Computed values

At the harmonic transition-state theory on r²SCAN+rVV10//rev-vdW-DF2 level, the conversion of adsorbed NH3 and adsorbed oxygen into adsorbed NH2 and adsorbed OH on Al/Co-terminated CoAl(110) (remark: the same calculation in rev-vdW-DF2 missed its lab check on barriers; the slab's lower magnetic state isn't used) shows a log10 of the backward rate constant in s⁻¹ (300 °C, per site at unit coverages) of 7.1. According to HSE06 on r²SCAN+rVV10 geometries, Ba4O10Sn3 in #139 has a calculated band gap of 3.2 eV. At the LAK level, AuLaSb in #194 (r²SCAN geometry) (remark: without dispersion, so weakly bound layers or chains may lie too far apart; its Fermi surface is small, so slight doping could change this greatly) shows a ballistic conductance per area (across the (0001) plane) of 0.0136 ×10¹⁵ S/m², a ballistic conductance per area (across the (10-10) plane) of 0.0196 ×10¹⁵ S/m², a ballistic conductance per area (across the (11-20) plane) of 0.0195 ×10¹⁵ S/m² and a ballistic conductance per area (across the (10-11) plane) of 0.0194 ×10¹⁵ S/m². At the transition-state theory on optB88-vdW//r²SCAN+rVV10 level, the reaction O-H* + SiHCl3 → O-SiCl3* + H2 on amorphous Al2O3 with 7.2×10¹⁴ OH/cm² (10 Pa gas pressure, 1.11 nm² cell) (remark: r2SCAN+rVV10 missed its lab check on sticking probabilities; a higher saddle may lie on the way; includes a surface proton's move; one patch of a glass that a learned potential made; other bonds change too; the slab has a lower form; with estimated vibrations) shows a log10 of the rate constant of the reaction from the adsorbed state in s⁻¹ (250 °C) of 7.4. At the transition-state theory on rev-vdW-DF2//r²SCAN+rVV10 level, the reaction HexSH → C6H13S* + H* (by S-H scission; HexSH = hexanethiol) on amorphous HfO2 with 6.7×10¹⁴ OH/cm² (10 Pa gas pressure, 1.19 nm² cell) (remark: this method missed its lab check on sticking probabilities; one patch of a glass that a learned potential made; other bonds change too; the product can fall back, so it assumes a further step that takes 1 s; with estimated vibrations) shows a log10 of the net rate per site in s⁻¹, ignoring competing reactions (150 °C) of -6.0, a log10 of the net rate per site in s⁻¹, ignoring competing reactions (250 °C) of -7.7, a log10 of the net rate per site in s⁻¹, ignoring competing reactions (350 °C) of -8.8 and a log10 of the net rate per site in s⁻¹, ignoring competing reactions (450 °C) of -9.6. According to r²SCAN ΔSCF on r²SCAN+rVV10 geometries, an O atom (bonded to N, and to Ti of the surface) of intact adsorbed NO on bare TiN(100) (coverage 0.86 per nm²) (remark: not checked against measurements) has a core-level O 1s binding-energy shift (relative to O bonded to 2 H in gaseous H2O, after adding the adsorbate-free surface's work function) of -5.90 eV, an initial-state part of the O 1s shift (relative to O bonded to 2 H in gaseous H2O, after adding the adsorbate-free surface's work function) of -0.27 eV and a final-state (screening) part of the O 1s shift (relative to O bonded to 2 H in gaseous H2O, after adding the adsorbate-free surface's work function) of -5.63 eV. At the LAK on r²SCAN geometries level, a Zn atom (bonded to 5 O; 3.85 Å from the defect) at an O vacancy holding two H (charge +2; as one H on metal and a hydroxyl; the missing O was bonded to 1 Ga and 3 Zn; nearest metals Ga at 1.9 Å, Zn at 1.9 Å, Zn at 2.1 Å, Zn at 2.8 Å and Zn at 3.3 Å) in a-Ga-Zn-O (cation ratio Ga:Zn = 1:2) (remark: such values missed their lab check; a learned potential made the glass) shows a quadrupole coupling C_Q of ⁶⁷Zn of -23.9 MHz. At the r2SCAN meta-GGA level, layered hexagonal GaN alloyed with Mg and Ti (4.17% and 4.17% of the cation sublattice, respectively), flat layers imposed (0 GPa, Ga44Mg2Ti2N48 quasirandom supercell, single configuration) (remark: not checked against measurements) shows an energy relative to the wurtzite phase of 430.9 meV per formula unit. According to harmonic transition-state theory on rev-vdW-DF2, the decomposition of surface-bound Al(N(CH3)2) to an adsorbed aluminum atom and adsorbed N(CH3)2 on the molybdenum (110) surface (remark: this method missed its lab check on barriers) has a log10 of the forward rate constant in s⁻¹ (200 °C) of 7.3, a log10 of the forward rate constant in s⁻¹ (300 °C) of 8.3, a log10 of the forward rate constant in s⁻¹ (400 °C) of 9.0 and a log10 of the backward rate constant in s⁻¹ (300 °C, per site at unit coverages) of 7.0. At the HSE06 on r²SCAN geometries level, an O atom (bonded to 2 In, 1 Ga and 1 Zn; 3.34 Å from the defect) at an O vacancy (charge 0; the missing O was bonded to 1 In, 1 Ga and 1 Zn; nearest metals Ga at 1.8 Å, In at 2.1 Å, Zn at 2.4 Å, Ga at 2.8 Å and Ga at 3.2 Å) in InGaZnO4 (amorphous) (remark: such values missed their lab check; a learned potential made the glass; it may ionize in a larger cell) shows a quadrupole coupling C_Q of ¹⁷O of -2.05 MHz. At the r²SCAN ΔSCF level, C on N's site next to a vacancy of N in wurtzite AlN in P63mc (charge 0, atom: Al with 1 C at 1.86 Å and 2 N at 1.87 Å, 1.9 Å from the defect) (remark: such values missed their lab check, which had only other elements) shows a core-level Al 2p binding-energy shift (relative to the perfect crystal) of -0.48 eV, an initial-state part of the Al 2p shift (relative to the perfect crystal) of -0.12 eV and a final-state (screening) part of the Al 2p shift (relative to the perfect crystal) of -0.36 eV. According to PBE0-D3(BJ)//ωB97X-D3(BJ), the TaF3⁺ + OH + 2e⁻ channel in electron ionization of gas-phase TaF3(OH) (remark: not checked against measurements) has a thermochemical threshold energy at 0 K of 12.85 eV. According to r²SCAN-D4/SMD//B3LYP-D4, the wet-etch step in which aqueous HF2⁻ breaks the Si-O bond of the SiO2 cluster model SiF3-OSi(OSiH3)3 (with 3 extra explicit water molecules and 1 M etchant, via an associative route) (remark: this method missed its lab check; rough, as its top isn't a saddle) has a Gibbs energy barrier at 25 °C (largest rise from the reactants or any minimum reached first) of 20.9 kJ/mol and a log10 of the Eyring rate per bond in s⁻¹ (25 °C, 1 mol/L of etchant) of 9.1. At the B2GP-PLYP-D3(BJ)//ωB97X-D3(BJ) level, gaseous WFCl⁻ (quartet, anion of: chlorofluorotungsten) (remark: a ground state's spin is unsure) shows an electronic energy of the sextet relative to the quartet of 0.39 eV. According to ωB97X-D3(BJ), the reactant complex of the gas-phase reaction Ru(C2H5)Cp(CO)2 + Si(OH)4 → Ru(OSi(OH)3)(C2H5)(CO)2 + CpH (singlet; second reactant: a molecular model of a silanol, in a model with no Si-H; surface modeled: silica) has an entropy at 298 K and 1 bar relative to the separated reactants of -169.1 J/(mol K) and a total Hirshfeld charge on the first reactant's atoms of 0.06 e. At the CCSD(T)//ωB97X-D3(BJ) level, the gas-phase dissociation GaMe(OSiH3) → Ga(OSiH3) + CH3 (remark: not checked against measurements) shows a bond dissociation energy at 0 K of 0.75 eV. At the r²SCAN+rVV10 level, the reaction Ru(tmm)(CO)3 → C7H5O3Ru* + H* (by C-H scission; Ru(tmm)(CO)3 = tricarbonyl(trimethylenemethane)ruthenium) at a full inhibitor layer of aniline (bound by aniline → C6H6N* + ½ H2; 2.0 per nm²) on bare Co(0001) surface (supercell area of 1.47 nm²) (remark: the inhibitors move aside, over an unknown barrier) shows a reacting C-H distance at the transition state of 1.65 Å, a reacting H-Co distance at the transition state of 1.49 Å and a reacting C-Co distance at the transition state of 1.94 Å. At the r²SCAN+rVV10 level, one Cr atom on suspended monolayer 1H-MoS2 where the two S atoms of one column are both exchanged for O (remark: this method missed its lab check) shows a binding energy (at its deepest site, against the free atom, positive if bound) of 1.52 eV, an energy relative to bulk Cr (at its deepest site) of 2.23 eV and an energy relative to an adatom on the pristine sheet (at its deepest site) of -0.15 eV. According to r2SCAN meta-GGA, a Zn atom (bonded to 4 O; 3.13 Å from the defect) at an O vacancy (charge +2; the missing O was bonded to 4 Zn; nearest metals Zn at 1.7 Å, Zn at 2.1 Å, Zn at 2.9 Å, Zn at 2.9 Å and Zn at 3.0 Å) in a-In-Zn-O (cation ratio In:Zn = 1:5) (remark: such values missed their lab check; a learned potential made the glass) has a quadrupole coupling C_Q of ⁶⁷Zn of 20.0 MHz and a field-gradient asymmetry η of 0.21. According to ωB97X-D3(BJ), gaseous SnH(SiH3)⁺ (doublet, rearranged, cation of: hydrido(silyl)tin) has a zero-point energy of 0.888 eV, a lowest harmonic wavenumber of 160 cm-1 and a highest harmonic wavenumber of 2357 cm-1. According to RPBE on r²SCAN+rVV10 geometries, one Sn atom on a free-standing trigonal-prismatic (1H) WSe2 monolayer missing two adjacent Se atoms from its upper face (remark: not checked against measurements) has a barrier to pass through the sheet from where it lands (from above) of 4.80 eV and a barrier to pass through the sheet from where it lands (from below) of 2.81 eV. At the rev-vdW-DF2 level, N2O adsorbed on Ir(111) shows a zero-point energy change on adsorption of -0.02 eV, a net Bader charge on the adsorbate of -0.64 e, a work function change on adsorption (one adsorbate per 1.03 nm²) of 0.33 eV and a highest harmonic wavenumber of the adsorbate of 1536 cm-1. According to transition-state theory on rev-vdW-DF2//r²SCAN+rVV10, the reaction HfCl4 → HfCl3* + Cl* at a full inhibitor layer of thiophene (bound by thiophene → C4H4S*; 2.5 per nm²), less one molecule per cell, on bare Ru(0001) surface (10 Pa gas pressure, 1.57 nm² cell) (remark: not checked against measurements; an unconfirmed saddle; with estimated vibrations) has a log10 of the reverse rate constant in s⁻¹ (250 °C) of 11.0 and a log10 of the reaction probability per collision (250 °C) of 0.0. At the PBEsol on r²SCAN geometries level, the (110) APB in boron nitride in #216 (laterally shifted from the ideal geometry, under 2% biaxial tension in the fault plane) (remark: not checked against measurements) shows a fault energy of 5493 mJ/m².